Simulation summary

| Compound | System | Functional | Remark | Hf 4f7/2 chemical shift referenced to the substrate's own Hf 4f7/2 line [eV] |
|---|---|---|---|---|
| amorphous HfO2 with 6.7 OH per nm² | surface Hf atom (bonded to 6 O, and to I of the adsorbate; 3.1 Å below the adsorbate-free surface's top heavy atom) beside intact adsorbed TiI4, coverage 0.84 per nm² | HSE06 ΔSCF on r²SCAN+rVV10 geometries | its lab check passed, but had no case like this; one small patch, and a learned potential made the glass; less sure for a transition metal in a compound | 0.39 |